r²SCAN run on tetragonal BaGe2P2 [P42mc] finished: highest infrared-active longitudinal optical mode frequency = 369 cm^-1
r²SCAN run on rhombohedral Sn2Ni2NbSc [R3m] finished: highest infrared-active longitudinal optical mode frequency = 280 cm^-1
r²SCAN run on trigonal PdBaTeO6 [P312] finished: highest infrared-active longitudinal optical mode frequency = 678 cm^-1
r²SCAN run on BaSnSi3O9 [P-6c2] finished: highest infrared-active longitudinal optical mode frequency = 1106 cm^-1
r²SCAN run on CsZr2(PO4)3 [R-3c] finished: highest infrared-active longitudinal optical mode frequency = 1205 cm^-1
r2SCAN+U+rVV10 and HSE06 run on NH4V(HPO3)2 [Cmc21] finished: highest infrared-active longitudinal optical mode frequency = 3537 cm^-1
r2SCAN+U and HSE06 run on La2FeCrO6 [P21/c] finished: highest infrared-active longitudinal optical mode frequency = 678 cm^-1
r²SCAN run on Zn2(AsO4)(OH) [P-1] finished: highest infrared-active longitudinal optical mode frequency = 3602 cm^-1
r2SCAN+U and HSE06 run on triclinic Tl2Co(H2P2O7)2·2H2O [P-1] finished: highest infrared-active longitudinal optical mode frequency = 3438 cm^-1
r2SCAN and r2SCAN+rVV10 run on orthorhombic Sn2BaS5 [Pccn] finished: highest infrared-active longitudinal optical mode frequency = 358 cm^-1
r²SCAN run on alpha-PbO2-type SnO2 [Pbcn] finished: highest infrared-active longitudinal optical mode frequency = 735 cm^-1
r2SCAN and r2SCAN+rVV10 run on AgAuCl4 [C2/c] finished: highest infrared-active longitudinal optical mode frequency = 350 cm^-1
r2SCAN and PBEsol+U run on tetragonal FeNaAs [P4/nmm] finished: highest infrared-active longitudinal optical mode frequency = 258 cm^-1
r²SCAN run on double perovskite UCaSr2O6 finished: highest infrared-active longitudinal optical mode frequency = 668 cm^-1
r2SCAN and r2SCAN+rVV10 run on RhTe6I3 [R-3c] finished: highest infrared-active longitudinal optical mode frequency = 202 cm^-1
r²SCAN run on triclinic MgCaP2O7 [P-1] finished: highest infrared-active longitudinal optical mode frequency = 1246 cm^-1
r²SCAN run on Li2PtO3 [C2/m] finished: highest infrared-active longitudinal optical mode frequency = 667 cm^-1
r2SCAN and r2SCAN+rVV10 run on Ba4Se3S [R-3m] finished: highest infrared-active longitudinal optical mode frequency = 234 cm^-1
r²SCAN run on monoclinic ZrSe2 [P21/m] finished: highest infrared-active longitudinal optical mode frequency = 261 cm^-1
r2SCAN+U and HSE06 run on Mg3Fe2O7 [Cmc21] finished: highest infrared-active longitudinal optical mode frequency = 739 cm^-1
r²SCAN run on orthorhombic Sn2MgO5 [Cmcm] finished: highest infrared-active longitudinal optical mode frequency = 766 cm^-1
r2SCAN+U and HSE06 run on monoclinic Fe4NiMgO8 [C2/m] finished: highest infrared-active longitudinal optical mode frequency = 720 cm^-1
r²SCAN run on SrAg2GeSeS3 [P1] finished: highest infrared-active longitudinal optical mode frequency = 403 cm^-1
r²SCAN run on tetragonal AlGaTeO6 [P42nm] finished: highest infrared-active longitudinal optical mode frequency = 824 cm^-1